r2SCAN+rVV10 predicts that CaBaTe2 [#166] has a theoretical density of 4.82 g/cm3, an E_compound − E_competing phases of 25 meV atom⁻¹ and a cohesive energy of 4.36 eV/atom. DFT-r2SCAN gives ReScBi2O8 [#2] a theoretical density of 7.12 g/cm3, an E_compound − E_competing phases of 57 meV atom⁻¹ and a cohesive energy of 5.22 eV/atom. When ZnIn2Se4 (I-4) is measured, the density is 5.36 g/cm³ (direct experimental density, not x-ray). r2SCAN+rVV10 gives ZnIn2Se4 [I-4] a theoretical density of 5.41 g/cm3, an E_compound − E_competing phases of -19 meV atom⁻¹ and a cohesive energy of 3.28 eV/atom. DFT-r2SCAN predicts that Zn3S2F2 [Cm] has a theoretical density of 3.29 g/cm3, an E_compound − E_competing phases of 124 meV atom⁻¹ and a cohesive energy of 3.27 eV/atom. r2SCAN+rVV10 predicts that BaHfB2O6 [#148] has a theoretical density of 5.61 g/cm3, an E_compound − E_competing phases of -14 meV atom⁻¹ and a cohesive energy of 7.11 eV/atom. DFT-r2SCAN gives Tl2MgBr4 [I4/mmm] a theoretical density of 5.46 g/cm3 and an E_compound − E_competing phases of 36 meV atom⁻¹. DFT-r2SCAN predicts that GaInSiTe4 [#82] has a theoretical density of 4.93 g/cm3, an E_compound − E_competing phases of 139 meV atom⁻¹ and a cohesive energy of 2.92 eV/atom. r2SCAN+rVV10 gives TlSnF7 [P21] a theoretical density of 6.11 g/cm3 and a cohesive energy of 3.75 eV/atom.